Computed values

crystal, space group, theory, remark, net magnetization [μB/atom]
Ba₃Fe₂O₉Pb, #164, LDA, not the ground state, 0.47
CrRu₄Ta₃, #229, AM05, -, 0.48